Calculated properties

r2SCAN gives L1₁-ordered PtCu a calculated energy gap of 0.00 eV. HSE06@PBE predicts that monoclinic GaAl2P3 [Cc] has a calculated energy gap of 2.36 eV. PBE+D3(BJ) predicts that hexagonal W3ZrSe8 [P-6m2] has a calculated energy gap of 0.00 eV. vdW-DF-cx gives cubic ordered Sn0.75Si0.25C [P-43m] (P-43m atomic arrangement) a calculated energy gap of 1.73 eV.